Compound & Symmetry & System & Functional & Remark & Result \\
\hline
bare WC(0001), ending in W & - & ordered monolayer of the thiol C6H6S (R-SH → RS* + ½ H2, R = phenyl), Γ = 3.9 molecules nm⁻², 2/cell & rev-vdW-DF2 & this kind of calculation missed its lab check; such changes were mostly too negative; a ring has leant over, and binds through its carbons & work function difference (coated minus uncoated) -1.95 eV \\
Ge dangling bond (back-bonds to two Ge and one Si) near the interface of SiO$_{2}$ on strain-relaxed Si$_{0.25}$Ge$_{0.75}$(001) & - & 0.5 Å into the Si0.25Ge0.75 from interface 2, total charge 0, reaction: Ge• + H2O → Ge-OH + H & r²SCAN & one path at one site in one model; the released atom ends up bonded, not free; an end point may not be fully relaxed; more than one step, with one saddle converged; the path dips below its end; only H's modes are counted; not checked against measurements & ZPE correction to the forward barrier (H) -0.215 eV; zero-point energy correction to the forward activation energy, with deuterium -0.152 eV; zero-point contribution to the barrier of the back reaction with hydrogen -0.030 eV; zero-point contribution to the barrier of the back reaction with deuterium -0.021 eV; ZPE(final state) − ZPE(initial state), H isotope -0.185 eV; ΔZPE of reaction for D -0.131 eV \\
SiH3Cl adsorbed on Si-terminated C54-TiSi2(111) precovered with 8.8 Br per nm² & - & 1.36 nm² cell & r2SCAN+rVV10//rev-vdW-DF2 & the same calculation in rev-vdW-DF2 missed its lab check on clean surfaces; the surface itself rearranges; the layer rearranges into a lower form than its reference; a pose with a barely broken bond is lower; an adsorbed state may be short-lived; the search may have missed a lower arrangement of the layer; may include a further rebuilding of the surface; the layer is metastable & weakening of adsorption relative to the clean surface (positive if weaker) -0.02 eV \\
clean monoclinic HfO$_{2}$(001) surface & - & O atom (bonded to O, and to O of the surface) of intact adsorbed O3, surface concentration Γ = 0.95 nm⁻² & PBEsol ΔSCF on r2SCAN+rVV10 geometries & its lab check passed, but had no case like this; the surface is metastable, as it has a lower form; at best metastable, as a reacted form is lower; a bond of the surface opens; less sure, as electrons probably drifted into a level that the hole pulls down & binding energy E$_{b}$ of the oxygen 1s level with respect to the vacuum level of the surface without adsorbates (calibrated to one measured line) 540.82 eV; O 1s CLS relative to the substrate component 4.64 eV \\
cubic Y2O3 & Ia-3 & N on O's site next to N on O's site, charge +3, spin 1/2, about C1 symmetry, nucleus: Y with 4 O at 2.15 to 2.19 Å and 2 N at 2.42 Å, 2.42 Å from the atom with the most spin & DD-PBE0 on HSE06 geometries & - & Voronoi atomic spin population ρ 0.043 electrons \\
interstitial O near the a-Hf$_{0.5}$Zr$_{0.5}$O$_{2}$/a-SiO$_{2}$ interface & - & 1.2 Å deep in the amorphous Hf$_{0.5}$Zr$_{0.5}$O$_{2}$ measured from interface #1, number of Zr bonds 3 for charge +1 e and 3 for charge -2 e & HSE06 & one site in one model; the glass itself may hold the carrier; includes a wider rearrangement of the stack; the defect moves or rebonds away from this site; not converged with the cell's size; this method missed its lab check; includes rebonding & vertical transition level relative to the a-Hf$_{0.5}$Zr$_{0.5}$O$_{2}$ valence band maximum, q = +1 → 0 1.58 eV; E(q = 0, geometry of q = +1) − E(q = 0, relaxed geometry) 1.49 eV; offset ΔQ of the potential energy minima in the configuration coordinate diagram, +1/0 13.9 amu^½ Å \\
C & Fd-3m & Mg on C's site next to S on C's site, charge -1, spin 1/2, about Cs symmetry, nucleus: C with 3 C at 1.47 to 1.52 Å and 1 Mg at 1.80 Å, 2.61 Å from the atom with the most spin & HSE06 & this charge is never the stable one; probably depends on the cell's size & smallest-magnitude principal component of the carbon-13 HFC tensor 22.5 MHz; middle principal component of the carbon-13 HFC tensor (ordered by magnitude) 23.0 MHz; principal ¹³C hyperfine coupling constant of largest magnitude 29.5 MHz; core-polarization correction to the ¹³C Fermi-contact hyperfine coupling -1.63 MHz \\
wurtzite AlN & P63mc & Ti on Al's site, charge 0, spin 1/2, about Cs symmetry, nucleus: N with 3 Al at 1.87 to 1.88 Å and 1 Ti at 2.06 Å, 2.06 Å from the atom with the most spin & r2SCAN on HSE06 geometries & - & quadrupolar coupling constant C$_{Q}$ for nitrogen-14 0.37 MHz; Voronoi atomic spin population ρ 0.029 electrons \\